Computed values

CdMnO2 (R-3m) | r2SCAN+U | enthalpy of formation -1.63 eV atom⁻¹
WTa2SiTe6 (Pnma) | r2SCAN+rVV10 | enthalpy of formation -0.34 eV atom⁻¹